We ran DFT (r2SCAN) on FeV2S4 [C2/m, monoclinic] and found that its net spin moment is 0.64 Bohr magnetons per atom.

When a neutral Y-on-Cu antisite in YPt2Cu [P4/mmm] (32-atom cell, from the pure elements) is calculated with DFT-PBEsol, the ΔEf is 0.38 eV.

When GaBa4 [I4/m, tetragonal] is calculated with SCAN+rVV10, the near-Fermi-level density of states (DOS, window half-width ≈ 0.2 eV) is 0.860 states/eV per atom.

We ran HSE03 on a (110) film of Ba2MgAu (about 8 Å thick (on the ordered crystal's own axes), with Ag for the outermost Au) and found that its work function φ is 2.43 eV.

We ran DFT-PBEsol on Sn2Fe3Mn3 [Pm, monoclinic] and found that its net spin moment is 1.39 Bohr magnetons per atom.

When a neutral Pt vacancy in Ti2Pt3Pd3 [P63/mmc] (48-atom cell) is calculated with hybrid DFT (HSE06), the near-Fermi-level density of states (DOS, window half-width ≈ 0.4 eV) is 0.197 states/eV per atom.

We ran DFT-PBEsol on a Zn-for-Ga substitution (Zn_Ga) (site 3 of 3) in Al2Ga5As7 [Imm2, orthorhombic] (1/10 substitution) and found that its substitution energy is 0.77 eV.

We ran MS2 on CuBa2O3 [Immm, orthorhombic] and found that its near-Fermi-level density of states (DOS, window half-width ≈ 0.4 eV) is 0.122 states/eV per atom.

We ran DFT (r2SCAN) on the (10-10) surface of Ti2CSb [P6_3/mmc, hexagonal] (8.3 Å thin film) and found that its work function φ is 3.44 eV.

We ran r2SCAN+D3(BJ)-ATM on a F-for-O substitution (F_O) in ZnIrBa2O6 [Fm-3m, cubic] (1/18 substitution) (remark: not the ground state) and found that its total spin moment ms of the cell is 8 μ_B and its maximum spin magnetic moment on a single atom is 1.237 μ_B.

When As substituting for Se (site 1 of 4) in TiZr2TaSe8 [C2/m] (1 in 16) is calculated with r2SCAN+D3(BJ), the near-Fermi-level density of states (DOS, window half-width ≈ 0.4 eV) is 0.314 states/eV per atom.

We ran DFT-PBEsol on a Ga-for-Ge substitution (Ga_Ge) (6-fold site) in Al6Ge5 [R-3c, rhombohedral] (1/30 substitution) and found that its calculated max. energy gap near EF is 0.233 eV and its calculated HOMO-LUMO energy gap ΔEHL is 0.000 eV.